amorphous In-Ga-Zn oxide (In:Ga:Zn = 3:1:1), O atom (neighbours Ga at 1.92 Å (which has 5 O), In at 2.08 Å (4 O), Zn at 2.09 Å (5 O), In at 2.22 Å (6 O)), defect-free, quenched sample 8
functional: r2SCAN ΔSCF
remark: not checked against measurements; a learned potential made the glass
core-electron binding energy shift ΔCEBE of O 1s from the O mean in the defect-free film: 0.61 eV

a-GaZnO (Ga:Zn = 1:5), O atom (of a hydroxyl; neighbours Zn at 1.98 Å (which has 4 O), Zn at 2.02 Å (4 O), Zn at 2.03 Å (4 O); H at 1.008 Å; 1.01 Å from the defect) at interstitial H (charge +1; as a hydroxyl; nearest metals Zn at 2.4 Å, Zn at 2.5 Å, Zn at 2.5 Å, Zn at 2.6 Å and Zn at 2.6 Å)
functional: HSE06 ΔSCF on r2SCAN geometries
remark: a learned potential made the glass; without the cell's charged background, about 0.2 eV higher per unit of positive charge
core-electron binding energy shift ΔCEBE of O 1s from the O mean in the defect-free film: 1.12 eV

amorphous multicomponent oxide with In, Ga and Zn cations in a mole ratio of 3:2:1, O atom (neighbours Zn at 2.09 Å (which has 4 O), In at 2.13 Å (6 O), In at 2.15 Å (5 O), In at 2.23 Å (6 O); 3.03 Å from the defect) at interstitial H (charge -1; as H on metal; nearest metals Zn at 1.7 Å, In at 2.0 Å, Ga at 3.0 Å, In at 3.3 Å and Zn at 3.4 Å)
functional: HSE06 ΔSCF on r2SCAN geometries
remark: not checked against measurements; a learned potential made the glass; usually not the lowest form at this charge; includes a lasting rearrangement of the glass; without the cell's charged background, about 0.2 eV higher per unit of positive charge
core-electron binding energy shift ΔCEBE of O 1s from the O mean in the defect-free film: -0.72 eV

a-InGaO (In:Ga = 1:2), O atom (neighbours Ga at 1.82 Å (which has 4 O), Ga at 1.84 Å (4 O); 3.78 Å from the defect) at an O vacancy (charge 0; the missing O was bonded to 2 In and 1 Ga; nearest metals In at 1.6 Å, Ga at 1.8 Å, In at 2.7 Å, Ga at 3.0 Å and Ga at 3.3 Å)
functional: r2SCAN ΔSCF
remark: not checked against measurements; a learned potential made the glass
core-electron binding energy shift ΔCEBE of O 1s from the O mean in the defect-free film: -0.22 eV

amorphous multicomponent oxide with In, Ga and Zn cations in a mole ratio of 5:1:6, O atom (neighbours Zn at 1.94 Å (which has 4 O), Zn at 2.08 Å (5 O), In at 2.12 Å (6 O)), defect-free quenched configuration #7
functional: r2SCAN ΔSCF
remark: not checked against measurements; a learned potential made the glass
core-electron binding energy shift ΔCEBE of O 1s from the O mean in the defect-free film: -0.52 eV

Si4O5N2 film on the Si(001) substrate, added O atom (bonded to 2 Si at 1.59 to 1.78 Å with an angle of 134°; 0.5 Å into the amorphous Si4O5N2 from the interface) at a Si dangling bond (backed by three Si, a model of the Pb1 centre) with added O (charge -1; 0.2 Å into the Si from the interface) in a stack
functional: PBEsol ΔSCF on HSE06 geometries
remark: atoms' shifts narrowly missed their lab check; one small model of the interface
ΔBE(O 1s) vs. the interior mean of defect-free amorphous Si4O5N2: -2.93 eV
O 1s core-level shift in the initial-state approximation, relative to the average for atoms inside the amorphous Si4O5N2 in the absence of the defect: -1.92 eV
final-state shift ΔEFS(O 1s) vs. the mean line inside a-Si4O5N2 without the defect: -1.01 eV

(001)Si/SiO2 structure (model no. 3), O atom (bonded to 2 Si at 1.62 to 1.65 Å with an angle of 134°; 3.0 Å from the defect's centre; 1.3 Å into the amorphous SiO2 from the interface) at a Si dangling bond (backed by three Si, a centre of the Pb family) with B in place of the Si (charge 0; 1.2 Å into the Si from the interface) in a stack
functional: r2SCAN ΔSCF on HSE06 geometries
remark: atoms' shifts narrowly missed their lab check; one small model of the interface
XPS binding-energy shift of O 1s from the same atom's defect-free value: -0.02 eV

all-amorphous Al2O3-on-InGaZn4O7 stack, O atom (bonded to 3 Zn at 1.90 to 2.04 Å and 1 Sn at 2.09 Å; bonded to the added Sn; 6.2 Å into the amorphous InGaZn4O7 from the other interface) at Sn on Zn's site with added H (charge +3; 6.2 Å into the amorphous InGaZn4O7 from the interface) in a stack
functional: PBEsol ΔSCF on HSE06 geometries
remark: atoms' shifts narrowly missed their lab check; one small model of the interface; includes a wider rearrangement of the stack
ΔBE(O 1s) vs. the interior mean of defect-free amorphous InGaZn4O7: 1.27 eV
O 1s core-level shift in the initial-state approximation, relative to the average for atoms inside the amorphous InGaZn4O7 in the absence of the defect: 1.16 eV
final-state shift ΔEFS(O 1s) vs. the mean line inside a-InGaZn4O7 without the defect: 0.11 eV

amorphous In-Zn oxide (In:Zn = 1:5), O atom (neighbours Zn at 1.88 Å (which has 3 O), Zn at 2.03 Å (4 O), Zn at 2.03 Å (5 O), In at 2.15 Å (6 O)), defect-free, quenched sample 6
functional: r2SCAN ΔSCF
remark: not checked against measurements; a learned potential made the glass
core-electron binding energy shift ΔCEBE of O 1s from the O mean in the defect-free film: -0.01 eV

InGaZnO4 (amorphous, quench rate = 3 K/ps), O atom (of a hydroxyl; neighbours Ga at 1.95 Å (which has 4 O), Zn at 2.05 Å (4 O), Zn at 2.11 Å (4 O); H at 1.021 Å; 1.02 Å from the defect) at an O vacancy holding two H (charge +2; as one H on metal and a hydroxyl; the missing O was bonded to 2 In and 2 Zn; nearest metals In at 2.1 Å, In at 2.1 Å, Zn at 2.2 Å, Zn at 2.5 Å and Ga at 3.4 Å)
functional: HSE06 ΔSCF on r2SCAN geometries
remark: a learned potential made the glass; without the cell's charged background, about 0.2 eV higher per unit of positive charge
core-electron binding energy shift ΔCEBE of O 1s from the O mean in the defect-free film: 1.43 eV

monoclinic HfO2(001)/amorphous SiO2 stack, O atom (bonded to 2 Si at 1.75 Å and 1 Hf at 2.19 Å; 4.4 Å from the defect's centre; 0.3 Å into the amorphous SiO2 from the interface) at an O vacancy (charge +2; 1.9 Å into the amorphous SiO2 from the interface) in a stack
functional: PBEsol ΔSCF on HSE06 geometries
remark: atoms' shifts narrowly missed their lab check; one small model of the interface; includes a wider rearrangement of the stack
XPS binding-energy shift of O 1s from the same atom's defect-free value: 1.99 eV
initial-state contribution to the O 1s core-level shift relative to the same atom without the defect: 1.75 eV
final-state (screening) contribution to the O 1s binding energy shift relative to the same atom in the defect-free structure: 0.24 eV

HfZrO4 [Pc], C on O's site next to Sc on Hf's site, polar orthorhombic phase, Hf and Zr in alternate (001) planes, charge -1, on the O site with 2 Hf at 2.04 to 2.13 Å and 1 Zr at 2.17 Å, atom: O with 1 C at 1.53 Å, 1 Sc at 2.07 Å, 1 Zr at 2.11 Å and 1 Hf at 2.77 Å, 1.5 Å from the defect
functional: r2SCAN ΔSCF
remark: such values missed their lab check
O 1s binding energy shift with respect to the corresponding site in the pristine bulk: 0.96 eV
O 1s XPS chemical shift vs. the mean of all oxygen sites in the defect-free crystal: 0.74 eV
O 1s initial-state CLS vs. the equivalent site in defect-free bulk: 1.09 eV
ΔEB(O 1s) due to final-state effects (vs. the same site in the pristine host): -0.13 eV